Simulation summary

| Compound | Symmetry | Theory | Remark | Calculated band gap [eV] |
|---|---|---|---|---|
| Al5BO5 | R3 | r2SCAN | - | 3.1 |
| triclinic Cs$_4$BaSr$_3$As$_4$O$_{12}$ | P1, triclinic | DD-r²SCANH with spin-orbit coupling | - | 6.3 |
| monoclinic MgZnGe$_2$As$_4$ | C2, monoclinic | HSE06 | - | 1.3 |
| tetragonal Na$_4$NbO$_4$ | I$\bar{4}$2m, tetragonal | r2SCAN | - | 0.0 |
| monoclinic Si$_3$O$_2$F$_6$ | C2/c, monoclinic | HSE06 | - | 2.6 |
| monoclinic Y$_4$Si$_3$H$_4$Br$_4$F$_{10}$ | C2/m, monoclinic | HSE06 | - | 3.0 |
| triclinic HfZr$_2$TiO$_8$ | P$\bar{1}$, triclinic | HSE06 | - | 4.4 |
| rhombohedral NaHoS$_2$ | R$\bar{3}$m, rhombohedral | HSE06 | 4f levels left out | 3.2 |